DFT results

evGW0 from r2SCAN gives monoclinic TlCd5O(OH)6F5 in Pm, no. 6 a minimum direct band gap (evGW0) of 3.40 eV.
evGW0 from r2SCAN predicts that MoS2 in P-62c has a minimum direct band gap (evGW0) of 1.83 eV.
evGW0 from r2SCAN gives orthorhombic Ba3BiAs in Pnma, no. 62 a minimum direct band gap (evGW0) of 1.45 eV.
evGW0 from r2SCAN predicts that orthorhombic GeP2 in Pbam, no. 55 has a minimum direct band gap (evGW0) of 2.15 eV.
evGW0 from r2SCAN gives rhombohedral InGa(BO3)2 in R-3, no. 148 a minimum direct band gap (evGW0) of 6.82 eV.
evGW0 from r2SCAN gives trigonal In2Ga4O9 in P-3c1, no. 165 a minimum direct band gap (evGW0) of 4.46 eV.